Simulation summary

Crystal; Symmetry; Case; measured; Theory; Remark; Result
VTaTiC3; P3m1; -; -; SevenNet-l3i5 (machine-learned potential); -; "arithmetic mean of the Voigt and Reuss shear moduli 162.5 GPa; isotropic Young's modulus in the Voigt–Reuss–Hill (VRH) scheme 408.8 GPa; elastic modulus C11 500.9 GPa; elastic modulus C12 178.8 GPa; elastic modulus C13 184.3 GPa; elastic modulus C33 440.3 GPa"
TaPtSe4; P2/m; -; -; optB88-vdW; -; near-Fermi-level density of states (DOS, window half-width ≈ 0.2 eV) 0.558 states/eV per atom
TaSi3C3Sn; R3m; -; -; rev-vdW-DF2; -; "mass per unit volume 6.520 g/cm3; mean nearest-neighbour distance 2.021 Å; unit cell dimension a 3.092 Å; c-axis lattice parameter 38.76 Å; mean distance between the Ta site and its first-shell neighbors 2.664 Å"
TaHfC2; P4/mmm; -; -; PBE; -; volume per atom 11.7 Å^3/atom
CsPbCl2Br perovskite; P4/mmm; -; -; PET-OMAD-S+D3(BJ) (machine-learned potential); -; B_0 25 GPa
Sb2SSeI2; -; nanosheet, in-plane ε_xx = ε_yy = -3%; -; PBE+D3(BJ); -; "energy difference ΔE with respect to the unstrained lattice 5.722 meV per atom; mean in-plane 2D stress (positive = tensile) -1.128 N/m"
BaSrTi2O6; R3m; +2% biaxial strain in the (0001) plane; unstrained Ba0.5Sr0.5TiO3 (alloy, cubic, Pm-3m): static permittivity = 1182 (ceramic, 298 K, at 1 kHz, submicron grains); PBEsol; doubtful; total (electronic + ionic) dielectric constant 98.8
Ga3PAs2; P3m1; -; -; PBEsol; -; B_0 74 GPa
BeCdNCl; P3m1; at 5 GPa; -; HSE06@PBE; -; calculated electronic band gap 1.57 eV
Eu2SnTiO6; P4/mmm; -; -; r2SCAN; -; net magnetization 1.38 μ_B/atom
NbO2 (niobium(IV) oxide); I41/a; uniaxially strained by -0.8% along [001]; -; r2SCAN; -; volume per atom 11.7 Å^3/atom
Zr2Si3O10; C2; -; -; PBE; doubtful: it relaxed to a cell whose proportions differ from the given one's by over 8%; E_f -2.95 eV atom⁻¹
HfZrTa2Te8; P2/m; -; -; PET-OMAD-S (machine-learned potential); doubtful: it includes the strain energy of another functional's geometry; E_f -0.58 eV atom⁻¹
NaBiO3; R3c; started as R3c; -; WC; doubtful: it includes the strain energy of another functional's geometry; E − E(R-3c) -6.43 meV per atom
ZnPTe3; R-3; -; -; rev-vdW-DF2; -; m_e* 0.16 m₀
Pt2Ni2GeSi3; Pm; -; -; PBE; -; volume per atom 14.2 Å^3/atom
Au3InSb; P2/m; -; -; PBEsol; doubtful; longest center-to-vertex distance in the In coordination polyhedron 3.511 Å
CaPbSn2O6; Amm2; external pressure of 2 GPa; -; PBE; -; calculated smallest valence-to-conduction band gap at the same k-point 2.365 eV
Sn2CGe; Cm; -; -; PET-MAD-S 1.6 (machine-learned potential); -; volume per atom 21.7 Å^3/atom
HfNiSi; F-43m; -1.5% biaxial strain in the (001) plane; -; PBEsol; -; volume per atom 15.5 Å^3/atom
TiO2; Fd-3m; -; TiO2 (anatase, I41/amd): hole mass = 0.8 m_e; PBEsol; doubtful; reciprocal of the direction-averaged inverse hole effective mass 1.281 m₀
RuCuAg; I4mm; -; -; WC; -; "near-Fermi-level density of states (DOS, window half-width ≈ 0.2 eV) 0.936 states/eV per atom; mean magnitude of the group velocity on the Fermi surface 3.657 10⁵ m/s"
PbSnS2; R-3m; -; -; PBEsol; -; elastic modulus C44 52.28 GPa
Cd3HgSe2Te2; Pmm2; -1% biaxial strain parallel to (001); -; PBE; -; volume per atom 33.0 Å^3/atom